DFT-PBEsol run on Y2Hf2O7 [C2/m], neutral Hf vacancy, 33-atom cell finished: total spin magnetic moment of the cell = 4 μ_B, max. atomic spin moment ms = 0.785 μ_B
DFT-PBE run on gallium(II) sulfide (GaS), Sb atom occupying a S lattice site (Sb_S) in a sheet, 1-in-18 replacement finished: total spin magnetic moment of the cell = 1 μ_B, max. atomic spin moment ms = 0.156 μ_B